Computed values

Task: estimate the transition-state theory on ωB97M-V//r2SCAN+rVV10 result for Si2H6 adsorbed on amorphous SiO$_{2}$ surface with an OH density of 4.1 nm⁻² (1.45 nm² slab cell, gas phase at 10 Pa) (remark: not checked against measurements; one patch of a glass that a learned potential made; the slab has a lower form).
Answer: log10 of the equilibrium fractional coverage of the molecular (non-dissociated) precursor state at 250 °C, ignoring its reactions -6.6

Task: estimate the transition-state theory on HSE06-D3(BJ)//r2SCAN+rVV10 result for tetrakis(ethylmethylamido)hafnium adsorbed on bare amorphous HfO2 (1.19 nm² cell, gas at 10 Pa) (remark: not checked against measurements; crowded by its periodic images; one patch of a glass that a learned potential made; the adsorbed molecule has a nearly broken bond).
Answer: log10 of the equilibrium fractional coverage of the molecular (non-dissociated) precursor state at 250 °C, ignoring its reactions 0.0

Q: What does transition-state theory on optB88-vdW//r2SCAN+rVV10 give for MoCl5 adsorbed on a full inhibitor layer of trimethoxy(phenyl)silane (bound by SiPh(OMe)3 → SiC8H11O2* + CH3O*; 1.1 per nm²) on bare TiN(100) slab (1.78 nm² slab cell, gas phase at 10 Pa) (remark: not checked against measurements; its electronic state is in doubt; with estimated vibrations)?
A: The log10 of the equilibrium fractional coverage of the molecular (non-dissociated) precursor state at 400 °C, ignoring its reactions is 0.0.

Q: What does transition-state theory on optB88-vdW//r2SCAN+rVV10 give for HfCl4 adsorbed on a full inhibitor layer of diethyl disulfide (bound by Et2S2 → 2 C2H5S*; 2.7 per nm²) on bare tungsten(110) (1.48 nm² slab cell, gas phase at 10 Pa) (remark: not checked against measurements; with estimated vibrations)?
A: The log10 of the equilibrium fractional coverage of the molecular (non-dissociated) precursor state at 250 °C, ignoring its reactions is -7.5.